First-principles data

Calculations on Ca₂MgC₃O₉ [P31c, trigonal] with r2SCAN + SOC yield a VB spin splitting of 0.00 meV and a CB spin splitting of 0.00 meV.
Calculations on C₁₃H₁₂O₃ [P2₁, monoclinic] with r2SCAN + SOC yield a VB spin splitting of 0.00 meV and a CB spin splitting of 0.00 meV.
Calculations on InAgLa₂Se₅ [Cmc2₁, orthorhombic] with r2SCAN + SOC yield a VB spin splitting of 10 meV, a linear-in-k valence-band spin-splitting parameter of 0.35 eV Å, a CB spin splitting of 0.00 meV and a linear spin-splitting coefficient of the conduction band of 0.15 eV Å.
With r2SCAN + SOC, we obtain for GaK₄CsO₄ [Pbca, orthorhombic] a VB spin splitting of 0.00 meV, a linear-in-k valence-band spin-splitting parameter of 0.00 eV Å, a CB spin splitting of 0.00 meV and a linear spin-splitting coefficient of the conduction band of 0.00 eV Å.